DFT results

Formula; Symmetry; System; Theory; Result
alpha-Al2O3; R-3c; Pd on Al's site, charge -1, spin 1, about C3 symmetry, nucleus: Al with 6 O at 1.79 to 2.01 Å, 3.22 Å from the atom with the most spin, mean of 3 alike; DD-PBE0 on HSE06 geometries; "quadrupole coupling constant CQ(²⁷Al) -5.05 MHz; Voronoi spin population of the atom 0.000 electrons"
wurtzite AlN; P63mc; Y on Al's site next to a vacancy of Al, charge -1, spin 1, about Cs symmetry, nucleus: Al with 4 N at 1.78 to 1.92 Å, 3.14 Å from the atom with the most spin, mean of 2 alike; HSE06; "quadrupole coupling constant CQ(²⁷Al) -6.81 MHz; EFG asymmetry (Vxx − Vyy)/Vzz 0.86; Voronoi spin population of the atom 0.000 electrons; Ns↑ − Ns↓ in the atom's PAW sphere -0.001 electrons; p-projected spin magnetization within the atom's PAW sphere -0.001 electrons; Nd↑ − Nd↓ in the atom's PAW sphere 0.002 electrons"